Computed values

the aqueous Ti–O cleavage reaction between NH2OH (reacting at its O site) and Ti(OH)3-OTi(OH)3 (a molecular model of TiO2) (with 3 extra explicit water molecules and 1 M etchant, route where the new group first attaches to the metal) was studied in B3LYP-D4/C-PCM (remark: this method missed its lab check; the metal has fewer neighbors than in many solids, so may react far more easily than its film; the metal may hold too few waters; ωB97M-V's barriers on metals are below measured ones; forms with a further bridge, which can be much lower, were left out), where its Gibbs energy rise at 25 °C (between the two points that set ωB97M-V's barrier) equals 35.6 kJ/mol.